Calculated properties

Within LAK, tetragonal HgGaC4N4S4 [I-4, No. 82] is found to have a calculated band-gap energy of 0.00 eV.
hexagonal Zr4GaCdC2 [P-6m2, No. 187] was studied in r2SCAN meta-GGA, where its ΔHf equals -0.77 eV atom⁻¹.
Within r2SCAN meta-GGA, rhombohedral Sr8AuN4 [R-3m, No. 166] is found to have an a-axis lattice constant of 7.717 Å, a unit-cell parameter c of 21.65 Å, a crystallographic density Dx of 4.256 g/cm³, an average nearest-neighbor distance of 2.652 Å, a shortest Sr nearest-neighbour distance of 2.605 Å and a longest Sr–neighbour distance in the first coordination sphere of 2.613 Å.
Within DFT-LDA, cubic BaSrHgPb [F-43m, No. 216] is found to have a longitudinal wave velocity of the polycrystalline aggregate of 2.762 km/s, a polycrystalline shear wave velocity of 1.563 km/s and a ΘD (elastic) of 161.7 K.